First-principles data

The recoil ejection of H from the surface of Si(111):H (1 H on each outermost Si) (kick along the outward normal to the H atom, which has 1 H-Si bond to the surface and is outermost, 1.15 nm² cell at 0 K) was studied in HSE06 on r2SCAN geometries (remark: the same calculation in r2SCAN missed its lab check on differences between elements' cohesive energies), where its neutral H removal energy at frozen geometry equals 3.50 eV.